DFT results

crystal, space group, method, energy above hull (E_hull) [meV atom⁻¹], crystallographic density Dx [g/cc], formation energy per atom including spin-orbit coupling [eV atom⁻¹]
Ag1 Fr2 P1 S4, P-1, r²SCAN+rVV10, 0.0, 4.96, -0.894